Pb$_3$Cd$_3$Se$_2$Te$_4$ (space group Cm)
functional: MACE-MPA-0 (machine-learned potential)
lowest zone-center optical phonon frequency (negative if imaginary): 20.31 cm⁻¹

Ni2AgSb (space group P4/mmm)
functional: DFT-LDA
near-Fermi-level density of states (DOS, window half-width ≈ 0.2 eV): 0.711 states/eV per atom
average Fermi velocity: 4.183 10⁵ m/s

Zn$_5$Sn$_2$S$_7$ (space group R3m)
functional: DFT (r2SCAN)
remark: doubtful: the gap is so narrow that the bands may be crossed or inverted
calculated bandgap: 0.03 eV

NbAlSr$_2$O$_6$ (space group C2/m)
functional: DFT (PBEsol)
lowest zone-center optical phonon frequency (negative if imaginary): 12.31 cm⁻¹